Simulation summary

Task: estimate the r2SCAN result for BaCu4Al (space group Cmmm).
Answer: shear modulus 28 GPa and Young's modulus E 74 GPa

Task: estimate the r2SCAN result for N3TaYb2 (space group C2/c, #15).
Answer: bulk modulus K 101 GPa

Q: What does r2SCAN give for the AlPt5Zr (131) surface (space group Cmmm, #65)?
A: The surface energy γ is 2.00 J m⁻².

Q: What does r2SCAN give for Co4Ga (space group P-1, #2) (remark: 35% if the elements aren't told apart)?
A: The relative area of the most exposed facet family in the Wulff construction is 18 %.